Hf3MoW2N6 in P3 | MACE-MPA-0 (machine-learned potential) | formation energy: -0.86 eV/atom
CaMg3Cl8 in C2/m | r2SCAN+rVV10 | formation energy: -2.35 eV/atom
GaAl4As5 (100) surface in I-4, film 4.5 angstroms in thickness | PBEsol | ionization potential: 4.66 eV
NbReSi (10-10) surface in P-62m, film 11.9 angstroms in thickness | PBE | work function: 4.46 eV